DFT results

protonolysis reaction TaCl5(g) + HBr(g) → TaBrCl4(g) + HCl(g) by ωB97X-D3(BJ) => distance between the newly bonded Ta and Br atoms in the first product 2.42 Å, Mayer bond order of the first product's new tantalum–bromine bond 1.22, net atomic charge of Ta in the first product by Hirshfeld partitioning 0.58 e, H–Cl internuclear separation for the new bond in the second-listed product 1.28 Å, Mayer's bond order for the new hydrogen-chlorine bond in the second-listed product 0.99
a-InGaZnO (In:Ga:Zn = 1:3:2), Ga atom (neighbours O at 1.83, 1.85, 1.86 and 1.87 Å; nearest metal Ga at 2.81 Å; 2.18 Å from the defect) at an O vacancy (charge +2; the missing O was bonded to 2 Ga and 1 Zn; nearest metals Ga at 2.0 Å, Zn at 2.2 Å, Ga at 2.2 Å, Ga at 2.9 Å and Ga at 2.9 Å) by HSE06 on r²SCAN geometries (remark: such values missed their lab check; a learned potential made the glass) => NQCC C_Q for Ga-71 20.1 MHz, electric field gradient asymmetry parameter 0.27
GaAs (gallium arsenide), C_As–Ga_As center, charge -1, Cs symmetry, local vibrational mode: the 3rd highest of 3 by r2SCAN (remark: the structure may be metastable in r2SCAN; may depend on the cell's size and k-points) => mode kinetic energy fraction on the defect C 0.94, squared amplitude of the normalised mass-weighted eigenvector on a Ga atom 2.06 Å from the defect C, larger of 2 such values 0.03, lesser of the fractional contributions to the mode kinetic energy from the 2 Ga neighbours 2.06 Å away from the C of the defect 0.03, angle of the mode eigenvector to a ⟨110⟩ axis at the defect's carbon atom 0 deg
α-cristobalite SiO2(101) slab with single (Q3) silanols at a coverage of 4.9 nm⁻², adsorbed product of the step O-Y(MeCp)2* + O3 → O-Y(MeCp)(MeCpO3)* (earlier: Y(MeCp)3 binds at O-H and loses MeCp as MeCpH), coverage 0.61 × 10¹⁴ cm⁻² by r²SCAN on r²SCAN+rVV10 geometries (remark: the product may have lower forms) => adsorption-induced vacuum level shift ΔE_vac (relative to the surface without adsorbate) -0.19 eV
interstitial H atom in the vicinity of the a-HfO2/a-In2O3 interface, 3.4 Å inside a-HfO2 from interface 1, coordinated by 1 O (q = +1) or 2 Hf (q = -1) by HSE06 (remark: one site in one model; a metastable level; not converged with the cell's size; its depth differs with its charge; this method missed its lab check; includes rebonding) => ΔQ (0/-1) 23.7 amu^½ Å
polar orthorhombic (Pca21) HfO2 with Al on 12.5% of the cation sites and compensating vacancies on 3.12% of the O sites, clamped to the polar phase's (111) plane at 0% biaxial strain, in its own lowest orientation, one quasi-random Hf28Al4O62 cell by HSE06 on r²SCAN+rVV10 geometries (remark: not checked against measurements) => theoretical VBM–CBM gap (counting any defect levels) 5.5 eV
non-crystalline In-Zn oxide of metal composition In:Zn = 1:5, O atom (bonded to 4 Zn; 2.59 Å from the defect) at interstitial H (charge -1; as H on metal; nearest metals Zn at 1.7 Å, Zn at 1.8 Å, Zn at 2.2 Å, Zn at 2.7 Å and Zn at 2.7 Å) by r2SCAN (remark: not checked against measurements; a learned potential made the glass; usually not the lowest form at this charge; without the cell's charged background, about 0.2 eV higher per unit of positive charge; with the core hole its sign may differ) => initial-state O 1s core-level binding energy shift relative to the O average in the defect-free film -0.23 eV, initial-state chemical shift of the O 1s XPS binding energy from the same atom's defect-free value -0.39 eV
interstitial O atom in the vicinity of the a-HfO2/a-In3GaZn2O8 interface, site 1.4 Å deep on the a-HfO2 side of interface 2, coordination 2 Hf + 1 O for q = 0, 2 Hf + 1 Zn for q = -2 by HSE06 (remark: one site in one model) => net spin moment, q = 0 0.00 Bohr magnetons, distance from the O atom to its nearest bonded neighbour, O, charge state 0 1.434 Å, intrinsic atomic orbital (IAO) partial charge of O in charge state 0 -0.39 e